PBE0-D3(BJ)//ωB97X-D3(BJ) run on gas-phase proton-transfer reaction SnCl4 + CH3OH → Sn(CH3O)Cl3 + HCl (remark: the same calculation in ωB97M-V missed its lab check on activation energies; the saddle lies below the separated products) finished: activation enthalpy at 298 K (from separated reactants, singlet path) = 42.3 kJ/mol
PW6B95-D3(BJ)//ωB97X-D3(BJ) run on exchange reaction Zn(CH3)2(g) + Si2H6(g) → ZnH(CH3)(g) + CH3SiH2SiH3(g) (remark: not checked against measurements) finished: activation enthalpy at 298 K (from separated reactants, singlet path) = 130.9 kJ/mol
r2SCAN-D4//ωB97X-D3(BJ) run on abstraction AlH(CH3)2(g) + CH3(g) → Al(CH3)2(g) + CH4(g) (remark: the same calculation in ωB97M-V missed its lab check on activation energies) finished: activation enthalpy at 298 K (from separated reactants, doublet path) = -6.7 kJ/mol
r2SCAN-D4//ωB97M-V run on gas-phase reaction Pb(OEt)4 → Pb(OH)(OEt)3 + C2H4 (remark: not checked against measurements) finished: activation enthalpy at 298 K (one step) = 209.2 kJ/mol